Computed values

complex of Rh(CH₂CHCH₂)₂(SiCl₃) with CH₃CHCH₂ resulting from gas-phase silyl group transfer between Rh(CH₂CHCH₂)₃ and SiHCl₃, spin singlet by ωB97X-D3(BJ) => entropy minus the summed entropies of the isolated reactants, all at 1 bar and 298 K -181.3 J/(mol K), overall charge on the first reactant's atoms by Hirshfeld (stockholder) partitioning 0.22 e
amorphous SiO2 with 4.1 OH per nm², gain peak (mostly the rock of CH3 bonded to N) in the infrared difference spectrum (after less before, reacting groups only, field normal to the surface, 20 cm-1 line width) of the step O-H* + Hf(NEtMe)4 → O-Hf(NEtMe)3* + HNEtMe, 1.5 nm² cell by r2SCAN+rVV10 (remark: such values missed their lab check in r2SCAN+rVV10; one small patch, and a learned potential made the glass; the product may have lower forms) => vibrational frequency in the harmonic approximation 1123 cm⁻¹
iridium acetylacetonate complex Ir(acac)2 adsorbed on Ir(111), acac: acetylacetonate by rev-vdW-DF2 (remark: this method missed its lab check) => formation energy relative to Ir(s), CH₄(g), H₂O(g) and H₂(g) 9.86 eV
Al(acetylacetonate)Cl₂/IrAl(110) (Al/Ir-terminated), acac: acetylacetonate by rev-vdW-DF2 (remark: this method missed its lab check; some starts fell apart, so it may be short-lived) => Ead (negative = bound) -1.81 eV, formation energy relative to Al(s), CH₄(g), H₂O(g), HCl(g) and H₂(g) -0.71 eV